{"compound": "hexagonal barium palladium antimonide (BaPdSb)", "space_group": "#187", "method": "phonons alone in PBEsol, at 300 K", "electron mean free path at 300 K [nm]": 5.5}
{"compound": "orthorhombic sodium calcium tin antimonide (Na5CaSnSb)", "space_group": "#25", "method": "r2SCAN+rVV10", "theoretical density [g/cc]": 3.05, "atomisation energy per atom [eV/atom]": 2.24}